r²SCAN+rVV10, harmonic predicts that CuNaTe (No. 187) (element: Na) has a r2SCAN+vdW rms vibrational amplitude of Na per Cartesian direction at 298 K of 0.171 angstrom.